Computed values

According to r²SCAN+U+rVV10, VK3Br6 (No. 167) has a highest lattice vibrational frequency of 268 cm^-1, a highest LO phonon frequency at Γ of 268 cm^-1, a DOS-weighted average phonon frequency ωav of 112 cm^-1, a Debye temperature from the first moment of the phonon density of states of 214 K, a maximum phonon gap of 44 cm^-1 and a zero-point energy of 20.7 meV/atom.
At the r²SCAN+rVV10 and r²SCAN level, Sn3CaS4 (No. 6) (remark: signs depend on the cell's orientation) shows a piezoelectric matrix element e31 (stress-charge form) of 0.28 C/m2, a piezoelectric matrix element e32 (stress-charge form) of -0.11 C/m2, a piezoelectric matrix element e33 (stress-charge form) of -0.35 C/m2 and a piezoelectric matrix element e35 (stress-charge form) of 0.09 C/m2.
According to r2SCAN meta-GGA, BiK3O3 (No. 217) (remark: signs depend on the cell's orientation) has a piezoelectric matrix element e14 (stress-charge form) of -0.01 C/m2.
According to r2SCAN meta-GGA, Ga12BaO19 (No. 186) (600 K) has a wavenumber below which vibrational modes carry 50% of the heat current of 83 cm^-1 and a wavenumber below which vibrational modes carry 90% of the heat current of 238 cm^-1.